Computed values

With PBEsol, we obtain for TiNiCo5 (space group P4/mmm) a volume per atom of 11.8 Å³/atom.
With r2SCAN, we obtain for Y4AgAl3 (space group Pmmm) a volume per atom of 23.7 Å³/atom.
With HSEsol, we obtain for VCuAs (space group P4/nmm) a volume per atom of 13.7 Å³/atom.
Calculations on TiMo2GaC2 (space group P63/mmc) with r2SCAN yield a volume per atom of 12.0 Å³/atom.
Calculations on antiperovskite Mg3NAs with SevenNet-l3i5 (machine-learned potential) yield a volume per atom of 15.3 Å³/atom.
Calculations on CuGa4AlTe8 (space group P-42m) with PET-OMat-S (machine-learned potential) yield a volume per atom of 31.3 Å³/atom.
With r2SCAN, we obtain for SrGeBr (space group R-3m) a volume per atom of 31.2 Å³/atom.
Calculations on LiAlI4 (space group I-4) (-1% biaxial strain in the (100) plane) with r²SCAN+D3(BJ)-ATM yield a volume per atom of 38.7 Å³/atom.